- V_O near the a-La2O3/a-SiO2 interface, interface 2, depth 4.6 Å into a-SiO2, 2 silicon neighbors: DFT-HSE06 (remark: one site in one model; a metastable level; includes a wider rearrangement of the stack; not converged with the cell's size; this method missed its lab check) defect level (+1/0) above EV of a-La2O3 0.14 eV, thermodynamic transition level (+1/0), energy below the conduction band minimum of amorphous La2O3 4.59 eV, defect level (+1/0) above EV of a-SiO2 2.34 eV, thermodynamic transition level (+1/0), energy below the conduction band minimum of amorphous SiO2 5.13 eV